Relaxed structures from a DFT study of CoCp2 adsorbed on Co/Si-terminated CoSi(100) precovered with 3.8 I per nm²

They can include metastable forms and reference structures, such as a clean host or a free molecule. Learned potentials proposed many of the starting structures, and made any amorphous part.

A slab (Co64I6Si64), relaxed in rev-vdW-DF2 with the first 64 atoms held:
134
Lattice="12.4992 0 0 0 12.4992 0 0 0 30" pbc="T T F"
Co 0 2.219 6
Co 6.25 2.219 6
Co 3.125 5.344 6
Co 9.374 5.344 6
Co 0 8.469 6
Co 6.25 8.469 6
Co 3.125 11.594 6
Co 9.374 11.594 6
Si 0.983 0 6.055
Si 7.232 0 6.055
Si 4.107 3.125 6.055
Si 10.357 3.125 6.055
Si 0.983 6.25 6.055
Si 7.232 6.25 6.055
Si 4.107 9.374 6.055
Si 10.357 9.374 6.055
Si 4.687 0.58 6.874
Si 10.937 0.58 6.874
Co 2.468 1.562 6.929
Co 8.718 1.562 6.929
Si 1.562 3.704 6.874
Si 7.812 3.704 6.874
Co 5.593 4.687 6.929
Co 11.842 4.687 6.929
Si 4.687 6.829 6.874
Si 10.937 6.829 6.874
Co 2.468 7.812 6.929
Co 8.718 7.812 6.929
Si 1.562 9.954 6.874
Si 7.812 9.954 6.874
Co 5.593 10.937 6.929
Co 11.842 10.937 6.929
Co 4.687 2.468 8.21
Co 10.937 2.468 8.21
Co 1.562 5.593 8.21
Co 7.812 5.593 8.21
Co 4.687 8.718 8.21
Co 10.937 8.718 8.21
Co 1.562 11.842 8.21
Co 7.812 11.842 8.21
Si 0.58 1.562 8.264
Si 6.829 1.562 8.264
Si 3.704 4.687 8.264
Si 9.954 4.687 8.264
Si 0.58 7.812 8.264
Si 6.829 7.812 8.264
Si 3.704 10.937 8.264
Si 9.954 10.937 8.264
Co 5.344 0 9.139
Co 11.594 0 9.139
Si 3.125 0.983 9.084
Si 9.374 0.983 9.084
Co 2.219 3.125 9.139
Co 8.469 3.125 9.139
Si 0 4.107 9.084
Si 6.25 4.107 9.084
Co 5.344 6.25 9.139
Co 11.594 6.25 9.139
Si 3.125 7.232 9.084
Si 9.374 7.232 9.084
Co 2.219 9.374 9.139
Co 8.469 9.374 9.139
Si 0 10.357 9.084
Si 6.25 10.357 9.084
Co 0.01 2.221 10.425
Co 6.266 2.22 10.421
Co 3.145 5.348 10.415
Co 9.389 5.344 10.426
Co 0.014 8.465 10.412
Co 6.262 8.466 10.425
Co 3.137 11.595 10.421
Co 9.386 11.586 10.42
Si 4.113 3.118 10.483
Si 10.364 3.121 10.499
Si 0.99 6.245 10.484
Si 7.239 6.244 10.49
Si 4.112 9.368 10.478
Si 10.356 9.367 10.487
Si 0.987 12.496 10.482
Si 7.23 12.49 10.487
Si 4.703 0.554 11.325
Si 10.94 0.565 11.303
Co 2.483 1.537 11.329
Co 8.734 1.527 11.305
Si 1.583 3.688 11.319
Si 7.821 3.684 11.308
Co 5.611 4.671 11.326
Co 11.872 4.659 11.342
Si 4.691 6.803 11.332
Si 10.956 6.811 11.318
Co 2.474 7.801 11.319
Co 8.741 7.779 11.343
Si 1.561 9.933 11.32
Si 7.826 9.927 11.323
Co 5.605 10.905 11.331
Co 11.847 10.91 11.3
Co 4.715 2.478 12.587
Co 10.991 2.487 12.625
Co 1.62 5.625 12.594
Co 7.871 5.607 12.612
Co 4.715 8.721 12.586
Co 10.985 8.749 12.594
Co 1.593 11.851 12.584
Co 7.834 11.852 12.591
Si 0.597 1.528 12.81
Si 6.824 1.516 12.837
Si 3.71 4.642 12.799
Si 9.972 4.657 12.808
Si 0.581 7.777 12.799
Si 6.819 7.758 12.791
Si 3.697 10.881 12.786
Si 9.946 10.899 12.84
Co 8.455 3.042 13.409
Co 11.577 12.427 13.409
Si 3.228 0.911 13.538
Si 9.464 0.919 13.453
Co 2.218 3.038 13.455
Si 6.357 4.027 13.474
Si 0.14 4.063 13.545
Co 5.353 6.112 13.5
Co 11.594 6.171 13.456
Si 3.213 7.178 13.54
Si 9.506 7.181 13.544
Co 2.22 9.256 13.487
Co 8.445 9.279 13.466
Si 0.073 10.319 13.504
Si 6.346 10.278 13.54
Co 5.32 12.396 13.466
I 2.481 2.072 15.865
I 11.876 5.211 15.866
I 4.517 6.458 15.887
I 8.718 8.292 15.869
I 1.354 9.677 15.86
I 5.571 11.407 15.87
